At the scalar-relativistic MP2 level, an isolated pair of neutral Ge and Ru atoms (lowest electronic state found, classical scattering by the repulsive part of the potential, by centre-of-mass energy) (remark: not checked against measurements; far from CCSD(T), as second order isn't enough) shows a momentum-transfer cross section at 100 eV of 4.27 Å².
At the scalar-relativistic r2SCAN level, the isolated neutral Al–Os diatomic system (lowest electronic state found, classical scattering by the repulsive part of the potential, by centre-of-mass energy) (remark: not checked against measurements) shows a momentum-transfer cross section at 100 eV of 3.83 Å², a momentum-transfer cross section at 300 eV of 2.36 Å², a momentum-transfer cross section at 1000 eV of 1.23 Å² and a momentum-transfer cross section at 3000 eV of 0.622 Å².
According to scalar-relativistic CCSD(T), the isolated neutral Mg–Cd diatomic system (lowest electronic state found, classical scattering by the repulsive part of the potential, by centre-of-mass energy) (remark: not checked against measurements) has a momentum-transfer cross section at 100 eV of 3.71 Å², a momentum-transfer cross section at 300 eV of 2.22 Å², a momentum-transfer cross section at 1000 eV of 1.09 Å² and a momentum-transfer cross section at 3000 eV of 0.518 Å².
At the scalar-relativistic CCSD(T) level, the isolated neutral C–Se diatomic system (lowest electronic state found, classical scattering by the repulsive part of the potential, by centre-of-mass energy) (remark: not checked against measurements) shows a momentum-transfer cross section at 100 eV of 2.36 Å², a momentum-transfer cross section at 300 eV of 1.31 Å², a momentum-transfer cross section at 1000 eV of 0.594 Å² and a momentum-transfer cross section at 3000 eV of 0.250 Å².
According to scalar-relativistic LDA, the isolated neutral Hf–Re diatomic system (lowest electronic state found, classical scattering by the repulsive part of the potential, by centre-of-mass energy) (remark: not checked against measurements) has a momentum-transfer cross section at 100 eV of 4.86 Å², a momentum-transfer cross section at 300 eV of 3.39 Å², a momentum-transfer cross section at 1000 eV of 2.09 Å² and a momentum-transfer cross section at 3000 eV of 1.25 Å².
According to scalar-relativistic PBE0, the isolated neutral N–Sr diatomic system (lowest electronic state found, classical scattering by the repulsive part of the potential, by centre-of-mass energy) (remark: not checked against measurements) has a momentum-transfer cross section at 100 eV of 2.57 Å², a momentum-transfer cross section at 300 eV of 1.53 Å², a momentum-transfer cross section at 1000 eV of 0.714 Å² and a momentum-transfer cross section at 3000 eV of 0.312 Å².
At the scalar-relativistic LDA level, a free pair of neutral selenium atoms (lowest electronic state found, classical scattering by the repulsive part of the potential, by centre-of-mass energy) (remark: not checked against measurements) shows a momentum-transfer cross section at 100 eV of 4.13 Å², a momentum-transfer cross section at 300 eV of 2.55 Å², a momentum-transfer cross section at 1000 eV of 1.41 Å² and a momentum-transfer cross section at 3000 eV of 0.735 Å².
At the scalar-relativistic Hartree-Fock level, the isolated neutral K–Ba diatomic system (lowest electronic state found, classical scattering by the repulsive part of the potential, by centre-of-mass energy) (remark: not checked against measurements) shows a momentum-transfer cross section at 100 eV of 5.43 Å², a momentum-transfer cross section at 300 eV of 3.08 Å², a momentum-transfer cross section at 1000 eV of 1.48 Å² and a momentum-transfer cross section at 3000 eV of 0.726 Å².
At the scalar-relativistic MP2 level, the isolated neutral Ne–K diatomic system (lowest electronic state found, classical scattering by the repulsive part of the potential, by centre-of-mass energy) (remark: not checked against measurements) shows a momentum-transfer cross section at 100 eV of 2.62 Å², a momentum-transfer cross section at 300 eV of 1.38 Å², a momentum-transfer cross section at 1000 eV of 0.643 Å² and a momentum-transfer cross section at 3000 eV of 0.257 Å².
At the scalar-relativistic MP2 level, the isolated neutral H–Rb diatomic system (lowest electronic state found, classical scattering by the repulsive part of the potential, by centre-of-mass energy) (remark: not checked against measurements; less sure, as one determinant describes the pair poorly) shows a momentum-transfer cross section at 100 eV of 1.08 Å², a momentum-transfer cross section at 300 eV of 0.457 Å², a momentum-transfer cross section at 1000 eV of 0.151 Å² and a momentum-transfer cross section at 3000 eV of 0.0479 Å².
According to scalar-relativistic r2SCAN, the isolated neutral Y–Sn diatomic system (lowest electronic state found, classical scattering by the repulsive part of the potential, by centre-of-mass energy) (remark: not checked against measurements) has a momentum-transfer cross section at 100 eV of 5.40 Å², a momentum-transfer cross section at 300 eV of 3.33 Å², a momentum-transfer cross section at 1000 eV of 1.85 Å² and a momentum-transfer cross section at 3000 eV of 0.981 Å².
According to scalar-relativistic MP2, an isolated pair of neutral Cu and Re atoms (lowest electronic state found, classical scattering by the repulsive part of the potential, by centre-of-mass energy) (remark: not checked against measurements; less sure, as one determinant describes the pair poorly) has a momentum-transfer cross section at 100 eV of 4.23 Å².
At the scalar-relativistic MP2 level, the isolated neutral Rh–Hg diatomic system (lowest electronic state found, classical scattering by the repulsive part of the potential, by centre-of-mass energy) (remark: not checked against measurements) shows a momentum-transfer cross section at 100 eV of 5.54 Å².
At the scalar-relativistic ωB97M-V level, the isolated neutral Rh–Sb diatomic system (lowest electronic state found, classical scattering by the repulsive part of the potential, by centre-of-mass energy) (remark: not checked against measurements) shows a momentum-transfer cross section at 100 eV of 5.32 Å², a momentum-transfer cross section at 300 eV of 3.47 Å², a momentum-transfer cross section at 1000 eV of 1.94 Å² and a momentum-transfer cross section at 3000 eV of 1.06 Å².
According to scalar-relativistic r2SCAN, the isolated neutral In–Hf diatomic system (lowest electronic state found, classical scattering by the repulsive part of the potential, by centre-of-mass energy) (remark: not checked against measurements) has a momentum-transfer cross section at 100 eV of 5.43 Å², a momentum-transfer cross section at 300 eV of 3.47 Å², a momentum-transfer cross section at 1000 eV of 2.00 Å² and a momentum-transfer cross section at 3000 eV of 1.13 Å².
At the scalar-relativistic LDA level, the isolated neutral In–Hg diatomic system (lowest electronic state found, classical scattering by the repulsive part of the potential, by centre-of-mass energy) (remark: not checked against measurements) shows a momentum-transfer cross section at 100 eV of 5.81 Å², a momentum-transfer cross section at 300 eV of 3.82 Å², a momentum-transfer cross section at 1000 eV of 2.20 Å² and a momentum-transfer cross section at 3000 eV of 1.24 Å².
At the scalar-relativistic PBE0 level, the isolated neutral Ti–Ga diatomic system (lowest electronic state found, classical scattering by the repulsive part of the potential, by centre-of-mass energy) (remark: not checked against measurements) shows a momentum-transfer cross section at 100 eV of 3.62 Å², a momentum-transfer cross section at 300 eV of 2.14 Å², a momentum-transfer cross section at 1000 eV of 1.08 Å² and a momentum-transfer cross section at 3000 eV of 0.555 Å².
At the scalar-relativistic MP2 level, an isolated pair of neutral Na and Ge atoms (lowest electronic state found, classical scattering by the repulsive part of the potential, by centre-of-mass energy) (remark: not checked against measurements) shows a momentum-transfer cross section at 100 eV of 2.87 Å², a momentum-transfer cross section at 300 eV of 1.70 Å², a momentum-transfer cross section at 1000 eV of 0.817 Å² and a momentum-transfer cross section at 3000 eV of 0.372 Å².
At the scalar-relativistic CCSD(T) level, an isolated pair of neutral P and Ga atoms (lowest electronic state found, classical scattering by the repulsive part of the potential, by centre-of-mass energy) (remark: not checked against measurements) shows a momentum-transfer cross section at 100 eV of 3.10 Å², a momentum-transfer cross section at 300 eV of 1.83 Å², a momentum-transfer cross section at 1000 eV of 0.952 Å² and a momentum-transfer cross section at 3000 eV of 0.445 Å².
At the scalar-relativistic CCSD(T) level, the isolated neutral H–K diatomic system (lowest electronic state found, classical scattering by the repulsive part of the potential, by centre-of-mass energy) (remark: not checked against measurements; less sure, as one determinant describes the pair poorly) shows a momentum-transfer cross section at 300 eV of 0.344 Å², a momentum-transfer cross section at 1000 eV of 0.0967 Å² and a momentum-transfer cross section at 3000 eV of 0.0251 Å².
At the scalar-relativistic PBE0 level, the isolated neutral Y–Hf diatomic system (lowest electronic state found, classical scattering by the repulsive part of the potential, by centre-of-mass energy) (remark: not checked against measurements) shows a momentum-transfer cross section at 100 eV of 4.99 Å², a momentum-transfer cross section at 300 eV of 3.22 Å², a momentum-transfer cross section at 1000 eV of 1.83 Å² and a momentum-transfer cross section at 3000 eV of 1.02 Å².
At the scalar-relativistic CCSD(T) level, the isolated neutral Si–Te diatomic system (lowest electronic state found, classical scattering by the repulsive part of the potential, by centre-of-mass energy) (remark: not checked against measurements) shows a momentum-transfer cross section at 100 eV of 4.16 Å², a momentum-transfer cross section at 300 eV of 2.45 Å², a momentum-transfer cross section at 1000 eV of 1.26 Å² and a momentum-transfer cross section at 3000 eV of 0.598 Å².
At the scalar-relativistic r2SCAN level, the isolated neutral Ga–Sn diatomic system (lowest electronic state found, classical scattering by the repulsive part of the potential, by centre-of-mass energy) (remark: not checked against measurements) shows a momentum-transfer cross section at 100 eV of 4.46 Å², a momentum-transfer cross section at 300 eV of 2.89 Å², a momentum-transfer cross section at 1000 eV of 1.60 Å² and a momentum-transfer cross section at 3000 eV of 0.839 Å².
According to scalar-relativistic CCSD(T), a free pair of neutral cadmium atoms (lowest electronic state found, classical scattering by the repulsive part of the potential, by centre-of-mass energy) (remark: not checked against measurements) has a momentum-transfer cross section at 100 eV of 5.47 Å².
At the scalar-relativistic Hartree-Fock level, the isolated neutral Ti–Ge diatomic system (lowest electronic state found, classical scattering by the repulsive part of the potential, by centre-of-mass energy) (remark: not checked against measurements) shows a momentum-transfer cross section at 100 eV of 3.82 Å², a momentum-transfer cross section at 300 eV of 2.26 Å², a momentum-transfer cross section at 1000 eV of 1.12 Å² and a momentum-transfer cross section at 3000 eV of 0.567 Å².
According to scalar-relativistic MP2, the isolated neutral H–Ba diatomic system (lowest electronic state found, classical scattering by the repulsive part of the potential, by centre-of-mass energy) (remark: not checked against measurements) has a momentum-transfer cross section at 100 eV of 1.42 Å² and a momentum-transfer cross section at 300 eV of 0.632 Å².
According to scalar-relativistic PBE0, an isolated pair of neutral As and Cd atoms (lowest electronic state found, classical scattering by the repulsive part of the potential, by centre-of-mass energy) (remark: not checked against measurements) has a momentum-transfer cross section at 100 eV of 4.54 Å², a momentum-transfer cross section at 300 eV of 2.93 Å², a momentum-transfer cross section at 1000 eV of 1.63 Å² and a momentum-transfer cross section at 3000 eV of 0.851 Å².
At the scalar-relativistic ωB97M-V level, the isolated neutral Ti–W diatomic system (lowest electronic state found, classical scattering by the repulsive part of the potential, by centre-of-mass energy) (remark: not checked against measurements) shows a momentum-transfer cross section at 100 eV of 3.90 Å², a momentum-transfer cross section at 300 eV of 2.57 Å², a momentum-transfer cross section at 1000 eV of 1.48 Å² and a momentum-transfer cross section at 3000 eV of 0.795 Å².
According to scalar-relativistic Hartree-Fock, the isolated neutral Cd–Bi diatomic system (lowest electronic state found, classical scattering by the repulsive part of the potential, by centre-of-mass energy) (remark: not checked against measurements) has a momentum-transfer cross section at 100 eV of 5.97 Å², a momentum-transfer cross section at 300 eV of 3.94 Å², a momentum-transfer cross section at 1000 eV of 2.28 Å² and a momentum-transfer cross section at 3000 eV of 1.27 Å².
At the scalar-relativistic r2SCAN level, the isolated neutral F–Ru diatomic system (lowest electronic state found, classical scattering by the repulsive part of the potential, by centre-of-mass energy) (remark: not checked against measurements) shows a momentum-transfer cross section at 100 eV of 2.72 Å², a momentum-transfer cross section at 300 eV of 1.64 Å², a momentum-transfer cross section at 1000 eV of 0.860 Å² and a momentum-transfer cross section at 3000 eV of 0.399 Å².
At the scalar-relativistic ωB97M-V level, a free pair of neutral fluorine atoms (lowest electronic state found, classical scattering by the repulsive part of the potential, by centre-of-mass energy) (remark: not checked against measurements) shows a momentum-transfer cross section at 100 eV of 1.42 Å², a momentum-transfer cross section at 300 eV of 0.804 Å², a momentum-transfer cross section at 1000 eV of 0.354 Å² and a momentum-transfer cross section at 3000 eV of 0.128 Å².
According to scalar-relativistic PBE0, an isolated pair of neutral N and Si atoms (lowest electronic state found, classical scattering by the repulsive part of the potential, by centre-of-mass energy) (remark: not checked against measurements) has a momentum-transfer cross section at 100 eV of 1.96 Å², a momentum-transfer cross section at 300 eV of 0.979 Å² and a momentum-transfer cross section at 1000 eV of 0.410 Å².